r2SCAN+U shifted to the HSE06 gap gives the iron zirconium fluoride Fe2ZrF8 (C2/m, monoclinic) a long-wavelength index of refraction of 1.55, an electronic dielectric constant of 2.39, a RI at 589 nm of 1.56, an optical birefringence (λ → ∞) of 0.035, a birefringence Δn at 589 nm of 0.041 and an Abbe number of 50.

r2SCAN shifted to the HSE06 gap predicts that the magnesium niobium palladium antimonide Mg2NbPd3Sb3 (Cc, monoclinic) has a long-wavelength index of refraction of 4.63, an electronic dielectric constant of 21.4, a RI at 589 nm of 4.43, an optical birefringence (λ → ∞) of 0.031, a birefringence Δn at 589 nm of 0.067 and a photon energy hν at the 1 per micron onset of direct absorption of 0.99 eV.

r2SCAN+rVV10 shifted to the HSE06 gap gives C2H3ClOS (Pnma, orthorhombic) a long-wavelength index of refraction of 1.75, an electronic dielectric constant of 3.06, a RI at 589 nm of 1.78, an optical birefringence (λ → ∞) of 0.293, a birefringence Δn at 589 nm of 0.329 and an Abbe number of 31.

r2SCAN+rVV10 shifted to the HSE06 gap predicts that the lanthanum bismuth sulfide LaBi3S6 (P21/m, monoclinic) has a long-wavelength index of refraction of 3.09, an electronic dielectric constant of 9.53, a RI at 589 nm of 3.54, an optical birefringence (λ → ∞) of 0.063, a birefringence Δn at 589 nm of 0.112 and a photon energy hν at the 1 per micron onset of direct absorption of 2.20 eV.

r2SCAN shifted to the HSE06 gap gives the lead copper scandium sulfide PbCuScS3 (Cmcm, orthorhombic) a long-wavelength index of refraction of 2.99, an electronic dielectric constant of 8.94, a RI at 589 nm of 3.34, an optical birefringence (λ → ∞) of 0.077, a birefringence Δn at 589 nm of 0.118 and a photon energy hν at the 1 per micron onset of direct absorption of 2.48 eV.

r2SCAN shifted to the HSE06 gap predicts that SrSiP2 (C2/c) has a long-wavelength index of refraction of 2.82, an electronic dielectric constant of 7.93, a RI at 589 nm of 3.12, an optical birefringence (λ → ∞) of 0.020, a birefringence Δn at 589 nm of 0.041 and a photon energy hν at the 1 per micron onset of direct absorption of 2.26 eV.

r2SCAN+U shifted to the HSE06 gap predicts that KAg2FeV2O8 (P-3, trigonal) has a long-wavelength index of refraction of 2.16, an electronic dielectric constant of 4.66, a RI at 589 nm of 2.26, an optical birefringence (λ → ∞) of 0.057, a birefringence Δn at 589 nm of 0.057 and an Abbe number of 14.

r2SCAN+rVV10 shifted to the HSE06 gap predicts that AuAsS (Pca21, orthorhombic) has a long-wavelength index of refraction of 3.74, an electronic dielectric constant of 14.0, a RI at 589 nm of 4.86, an optical birefringence (λ → ∞) of 1.041, a birefringence Δn at 589 nm of 2.125 and a photon energy hν at the 1 per micron onset of direct absorption of 1.20 eV.

r2SCAN shifted to the HSE06 gap predicts that CsY(SeO4)2 (P-3) has a long-wavelength index of refraction of 1.61, an electronic dielectric constant of 2.59, a RI at 589 nm of 1.63, an optical birefringence (λ → ∞) of 0.019, a birefringence Δn at 589 nm of 0.019 and an Abbe number of 56.

r2SCAN+rVV10 shifted to the HSE06 gap gives C12H17N3O7 (P-1) a long-wavelength index of refraction of 1.77, an electronic dielectric constant of 3.14, a RI at 589 nm of 1.86, an optical birefringence (λ → ∞) of 0.532, a birefringence Δn at 589 nm of 0.689 and an Abbe number of 9.1.

r2SCAN+rVV10 shifted to the HSE06 gap predicts that C8H24Ge2InP (P-1) has a long-wavelength index of refraction of 1.75, an electronic dielectric constant of 3.07, a RI at 589 nm of 1.79, an optical birefringence (λ → ∞) of 0.019, a birefringence Δn at 589 nm of 0.021 and an Abbe number of 29.

r2SCAN+rVV10 shifted to the HSE06 gap predicts that the lithium bismuth iodide Li3BiI6 (C2, monoclinic) has a long-wavelength index of refraction of 2.32, an electronic dielectric constant of 5.40, a RI at 589 nm of 2.50, an optical birefringence (λ → ∞) of 0.045, a birefringence Δn at 589 nm of 0.063 and an Abbe number of 9.2.

r2SCAN+rVV10 shifted to the HSE06 gap predicts that C7H8N2O3S (P-1, triclinic) has a long-wavelength index of refraction of 1.85, an electronic dielectric constant of 3.42, a RI at 589 nm of 1.93, an optical birefringence (λ → ∞) of 0.561, a birefringence Δn at 589 nm of 0.684 and an Abbe number of 13.

r2SCAN+rVV10 shifted to the HSE06 gap gives (H3O)2C2O2N8 (C2/m) a long-wavelength index of refraction of 1.81, an electronic dielectric constant of 3.26, a RI at 589 nm of 1.85, an optical birefringence (λ → ∞) of 0.513, a birefringence Δn at 589 nm of 0.572 and an Abbe number of 22.

When Pb2V2O7 (P21/c) is measured, the size of the birefringence is 0.279 (chervetite, single crystal, at 589 nm). r2SCAN shifted to the HSE06 gap predicts that Pb2V2O7 (P21/c) has a long-wavelength index of refraction of 2.20, an electronic dielectric constant of 4.83, a RI at 589 nm of 2.28, an optical birefringence (λ → ∞) of 0.034, a birefringence Δn at 589 nm of 0.047 and an Abbe number of 20.

r2SCAN shifted to the HSE06 gap gives HgCdGeO4 (Cmcm, orthorhombic) a long-wavelength index of refraction of 2.05, an electronic dielectric constant of 4.19, a RI at 589 nm of 2.13, an optical birefringence (λ → ∞) of 0.159, a birefringence Δn at 589 nm of 0.181 and a photon energy hν at the 1 per micron onset of direct absorption of 2.99 eV.